First-principles data

formula & space group & system & method & remark & isotropic ¹¹⁹Sn hyperfine coupling constant A$_{iso}$ [MHz] & ¹¹⁹Sn dipolar hyperfine coupling T (A∥ = a$_{iso}$ + 2T) [MHz] \\
\hline
tetragonal rutile stannic oxide & - & gallium incorporated on the tin sublattice, charge +1, spin 1, about C2v symmetry, nucleus: Sn with 6 O at 2.05 to 2.09 Å, 4.86 Å from the atom with the most spin, mean of 4 alike & r2SCAN on HSE06 geometries & the isotropic part lacks core polarization & 11.1 & -0.24 \\
alpha-quartz silicon dioxide & No. 154 & complex formed by carbon incorporated on the silicon sublattice and tin incorporated on the silicon sublattice, charge +1, spin 1/2, about C1 symmetry, nucleus: Sn with 4 O at 1.88 to 1.99 Å, part of the defect, 3.41 Å from the atom with the most spin & DD-PBE0 on HSE06 geometries & the isotropic part lacks core polarization & -1.54 & -0.69 \\
diamond cubic Si & Fd-3m & In on Si's site next to Sn on Si's site, charge 0, spin 1/2, about C3v symmetry, nucleus: Sn with 3 Si at 2.52 Å and 1 In at 2.80 Å, part of the defect and with the most spin & HSE06 hybrid DFT & the isotropic part lacks core polarization & -166 & -283 \\